AlNb₆Ti₈ (R3̄, #148) by r²SCAN → volume per atom 17.5 Å³ per atom
ScMnTlTe₃ (Cmcm, #63) by r2SCAN+rVV10 → E_hull 9 meV per atom, cohesive energy Ec 3.82 eV atom⁻¹, density 6.40 g/cm^3, spin-orbit-corrected formation energy per atom -0.868 eV atom⁻¹
holmium ferrite perovskite by r2SCAN+U → shear modulus 92.6 GPa, Young's modulus (Y) 240 GPa, ν 0.30, density 8.01 g/cm^3, bulk modulus (K) 197 GPa, AU 0.13 [experimental value: density = 7.956 g/cm³ (single crystal, X-ray density, X-ray diffraction)]
Zn₂Rh₄ZrHf (P4/mmm, #123) by r²SCAN → position of the reflectivity dip 530 nm, reflectivity at the dip 32 %
U₂La₂O₇ (Fd3̄m, #227) by r2SCAN+U → effective density of states in the valence band at 300 K 1.3e+20 per cm³, valence-band separation Ev1 − Ev2 within the VBM spin channel 0.06 eV, ΔE to VB top of opposite spin 2.87 eV
Sn₂UF₈ (C2/m, #12) by r2SCAN+rVV10 → net magnetization 0.15 T
TmAsS (Pnma, #62) by r²SCAN → position of the reflectivity dip 420 nm, reflectivity at the dip 31 %
C14H14BrNO5 (P21) by r2SCAN+rVV10 → mean Bader charge on carbon atoms 0.20 e, mean Bader charge on hydrogen atoms 0.10 e, mean Bader charge on oxygen atoms -0.91 e, mean Bader charge on nitrogen atoms 0.42 e, mean Bader charge on bromine atoms -0.09 e